tetragonal Gd3Si2 (P4/mbm) was studied in DFT (PBEsol), where its DOS within ~0.2 eV of EF equals 0.865 states/eV per atom, its spin polarization near EF equals 8.19 %, its isotropic shear modulus μ (Hill approximation) equals 46.66 GPa, its Young's modulus (Voigt–Reuss–Hill average) equals 115.7 GPa, its C11 equals 142.9 GPa and its C12 equals 48.97 GPa.
Within hybrid DFT (HSE06), tetragonal CuIn3Sb2S2 (P-4m2) is found to have a calculated direct gap Eg,dir of 0.202 eV.
trigonal ZnS (P3m1) was studied in r2SCANh+SOC, where its calculated energy gap equals 3.4 eV. In experiments on ZnS (phase not stated), the band gap is 3.68 eV (bulk, approximate value).
AgGe2Te3 (C2/c) (-2% biaxial strain in the (010) plane) was studied in DFT (PBEsol), where its calculated energy gap equals 0.0 eV.
Within PET-OMat-S (machine-learned potential), triclinic Pb3HgTe4 (P-1) (C2/m order) (remark: doubtful: this method may have relaxed the cell to another structure than the given one) is found to have a cell volume per atom of 35 Å3/atom.
tetragonal Zr2PtIr3Si4 (P-4m2) was studied in PET-OMat-S (machine-learned potential) (remark: without LO-TO splitting), where its highest-frequency Γ mode without LO–TO splitting equals 500 cm⁻¹.
SrGe2I6 (C2/m) was studied in DFT (LDA) (remark: doubtful), where its hole eff. mass (directional harmonic avg.) equals 0.920 m_e.
NbMnGaC (P-6m2) (on the lattice of VMnGaC) was studied in PBEsol+DMFT, where its max. long-lived d moment (PM state) equals 0.702 μB, its largest instantaneous d-electron local moment equals 1.993 μB and its effective mass enhancement equals 1.741.